{"compound": "bare (0001)-oriented cobalt surface", "system": "surface Co atom (bonded to 9 Co, and to Cl of the adsorbate; 0.1 Å above the adsorbate-free surface's top heavy atom; one of 7 alike) beside the adsorbed product of the step MoOCl4 → MoOCl3* + Cl*, coverage 1.19 per nm²", "method": "r2SCAN on r2SCAN+rVV10 geometries", "remark": "the product may have lower forms", "initial-state Bader charge of Co (no core hole) [e]": 0.14, "Bader atomic charge q(Co) in the core-hole final state, hole charge counted [e]": 0.01, "Co atomic spin moment (ground state) [Bohr magnetons]": 1.86, "spin magnetic moment localised on the cobalt site with the core-level vacancy present [Bohr magnetons]": 0.53, "range of initial-state Co 2p3/2 core-level shifts among like atoms (max − min) [eV]": 0.08}